Computed values

r2SCAN predicts that NbPd5Cu2 (I4/mmm) has a Re(ε) at 633 nm of -4.3 and an ε2 at 633 nm of 31.
r²SCAN+U+rVV10 gives MgMn₃Cl₈ (magnesium manganese chloride) (R3̄m) a NN Mg–Cl separation of 2.51 Å and a NN Mn–Cl separation of 2.54 Å.